1. monoclinic HfO2 in P21/c, Cr on Hf's site, charge -2, spin 2, about C1 symmetry, nucleus: O with 2 Hf at 1.99 to 2.07 Å and 1 Cr at 2.00 Å, 2.0 Å from the atom with the most spin: PBEsol on HSE06 geometries isotropic ¹⁷O hyperfine coupling a 3.10 MHz, axial ¹⁷O hyperfine coupling b (A∥ = a + 2b) 0.50 MHz, net spin on the atom (in its Voronoi cell) 0.033 electrons
2. a-Al$_{2}$O$_{3}$ with a surface OH coverage of 7.2 per nm², reaction O-[C3H7Cl2Si]* + MoO2Cl2 → O-MoOCl2(O[C3H7Cl2Si])* at a full inhibitor layer of trichloro(propyl)silane (bound by Si(nPr)Cl3 + H* → SiC3H7Cl2* + HCl; 2.7 per nm²), less one molecule per cell,, lateral cell area: 1.11 nm²: optB88-vdW//r2SCAN+rVV10 (remark: not checked against measurements; from a constrained structure, not a true saddle; one patch of a glass that a learned potential made; the slab has a lower form) transition-state energy (relative to the separated reactants) -0.14 eV, activation barrier (from the adsorbed state) 0.97 eV
3. gaseous YHEt2, name: diethylhydridoyttrium: binary-encounter-Bethe (BEB) theory on Hartree-Fock orbitals with an ωB97M-V threshold (remark: not checked against measurements; Hartree-Fock's electronic state may differ from DFT's) total electron-impact ionization cross section at 10 eV 0.879 Å², total electron-impact ionization cross section at 12 eV 2.16 Å², total electron-impact ionization cross section at 15 eV 4.13 Å², total electron-impact ionization cross section at 20 eV 7.85 Å², total electron-impact ionization cross section at 30 eV 12.8 Å², total electron-impact ionization cross section at 50 eV 16.5 Å²
4. the first intermediate in the aqueous cleavage of the Si-N bond of Si(NHSiH3)2F-NHSiH3 (a cluster model of silicon nitride) by HF, 3 further explicit waters, etchant at 1 mol/L, associative path; at this point: adduct: ωB97M-V/SMD//B3LYP-D4 Si-N Wiberg bond order (bond to the leaving group) 0.71, intrinsic atomic orbital charge on the central Si 1.82 e, intrinsic atomic orbital charge on the leaving N -1.16 e
5. peroxide O-O bond arising from self-trapping of holes (net charge +2) in amorphous In-Ga-Zn-O with [In]:[Ga]:[Zn] = 3:1:2, on atoms within a few Å of an O site at the top of the valence band, originally bonded to Zn at 1.95 Å, Zn at 2.00 Å, In at 2.08 Å, Zn at 2.39 Å: DFT-r2SCAN (remark: a learned potential made the glass; not checked against measurements, and a related check on crystals missed; one site in one model) transition level below conduction band (+2/0) 0.80 eV, transition level above valence band (+2/0) 0.18 eV
6. graphite cut parallel to the (0001) plane, one impact of a neutral 5 eV Ar atom, 60° off-normal incidence, aimed along a line 1.74 Å from one top-layer C atom and 1.03 Å from another, substrate temperature 0 K, depths relative to the highest substrate atom, negative above it: r2SCAN molecular dynamics (remark: the total energy wasn't well conserved; one trajectory, not a mean) kinetic energy of the projectile (at 88.4 fs) 3.57 eV, kinetic energy of the projectile (at 119.6 fs) 3.76 eV, kinetic energy of the projectile (at 135.2 fs) 3.80 eV, kinetic energy of the projectile (at 150.7 fs) 3.81 eV, kinetic energy of the projectile (at 181.9 fs) 3.82 eV
7. a single Re adatom on Re(0001): DFT-PBEsol (remark: the same calculation in r2SCAN+rVV10 missed its lab check on barriers) hopping diffusion barrier in the easiest direction 0.503 eV
8. wurtzite-type AlN with scandium substituted on 25% of the cation sites, cell relaxed to zero stress, single Al$_{36}$Sc$_{12}$N$_{48}$ SQS, all units switched together via the layered hexagonal phase: HSE06 on r2SCAN+rVV10 geometries (remark: not checked against measurements) switching barrier 115.3 meV per formula unit
9. V_O with added Cl near the a-SiO$_{2}$/a-InGaZnO$_{4}$ interface (model 2), at a depth of 1.3 Å in amorphous InGaZnO$_{4}$ from interface 2: HISS (remark: one site in one model; a lower structure may be missing; not checked against measurements) binding energy (positive if bound) relative to a free Cl atom (Fermi level at the VBM of amorphous InGaZnO4) 0.05 eV, binding energy (positive if bound) relative to a free Cl atom (Fermi level at mid-gap of amorphous InGaZnO4) 1.83 eV
10. surface reaction Si$_{2}$H$_{6}$* → SiH$_{3}$SiH$_{2}$* + H* over Ru(0001) in the presence of 1.9 adsorbed acac groups per nm², 1.59 nm² cell, acac: acetylacetonate: harmonic transition-state theory on optB88-vdW//rev-vdW-DF2 (remark: the same calculation in rev-vdW-DF2 missed its lab check on clean surfaces' barriers; an adsorbate has partly split; it may split as it lands) log10 of the forward rate constant in s⁻¹ (200 °C) 13.0, log10 of the forward rate constant in s⁻¹ (300 °C) 13.1, log10 of the forward rate constant in s⁻¹ (400 °C) 13.1
11. Ti(OMe)4 adsorbed on hydroxylated anatase TiO2(001), with 4.7 terminal OH per nm², non-dissociative adsorption, θ = 0.78 nm⁻²: rev-vdW-DF2//r2SCAN+rVV10 (remark: not checked against measurements; the real surface's reconstruction is left out; counts from the monomer, though the vapour can be largely dimers) adsorption energy (negative if bound) -1.76 eV
12. TiSi in Pnma, free-standing wire, 0.45 nm across and running along [010],, 4-atom Ti$_{2}$Si$_{2}$ repeat unit: DFT-r2SCAN (remark: a lower magnetic state may have been missed; magnetic here, unlike the bulk, perhaps spuriously) largest atomic magnetic moment 1.24 μB, lowest atomic magnetic moment (negative if opposed to the largest) -0.02 μB, net sum of the atomic magnetic moments (per 4-atom cell) 2.44 μB